Computed values

Q: What does r2SCAN give for Ga₅AsSb₄ (I4̄m2)?
A: The incompressibility is 57 GPa.